Calculated properties

We ran r²SCAN on Pd8SnBi2 [C2/m, no. 12] and found that its interband ε2 (3 eV) is 10 and its interband ε2 (5 eV) is 6.7.

When RhPdAuSn [Pmmm, no. 47] is calculated with r²SCAN, the interband ε2 (3 eV) is 14 and the interband ε2 (5 eV) is 7.7.

When CaPt2Si [Pnma, no. 62] is calculated with r²SCAN, the interband ε2 (3 eV) is 11 and the interband ε2 (5 eV) is 6.0.

When BaLaB12 [Fm-3m, no. 225] is calculated with r²SCAN, the interband ε2 (0.5 eV) is 23, the interband ε2 (0.75 eV) is 4.0, the interband ε2 (1 eV) is 1.4, the interband ε2 (1.25 eV) is 0.69, the interband ε2 (1.5 eV) is 0.44 and the interband ε2 (2 eV) is 1.2.

When ScNb2Si2 [P4/mbm, no. 127] is calculated with r²SCAN, the interband ε2 (3 eV) is 18 and the interband ε2 (5 eV) is 11.

We ran r2SCAN+rVV10 on Ba2GaSbN [P21/m, no. 11] and found that its interband ε2 (3 eV) is 8.4 and its interband ε2 (5 eV) is 7.1.

When MnSbO4 [I41md, no. 109] is calculated with r2SCAN+U, the interband ε2 (0.5 eV) is 7.6, the interband ε2 (0.75 eV) is 7.3, the interband ε2 (1 eV) is 2.9, the interband ε2 (1.25 eV) is 1.2, the interband ε2 (1.5 eV) is 1.0 and the interband ε2 (2 eV) is 1.5.

We ran r²SCAN on SrRh6Sn6 [Immm, no. 71] and found that its interband ε2 (3 eV) is 13 and its interband ε2 (5 eV) is 10.